{"compound": "tetragonal TiSiC2", "space_group": "P-4m2", "system": "+1% uniaxial strain parallel to [001]", "method": "DFT-r2SCAN", "lowest optical phonon at the zone centre (negative if imaginary) [cm⁻¹]": 146.2}
{"compound": "In5PSb4", "space_group": "R3m", "method": "DFT-r2SCAN", "lowest optical phonon at the zone centre (negative if imaginary) [cm⁻¹]": 26.91, "mean lattice thermal conductivity at 300 K [W/(m K)]": 9.872, "lattice thermal conductivity across the c axis at 300 K [W/(m K)]": 10.56, "mean lattice thermal conductivity at 300 K with a single isotope of each element [W/(m K)]": 9.920}